Task: estimate the r2SCAN result for Ni5B3 (Cmcm, orthorhombic).
Answer: bulk modulus 230 GPa

Q: What does r2SCAN+rVV10 give for LaRh3Ge2 (P6/mmm)?
A: The bulk modulus is 169 GPa.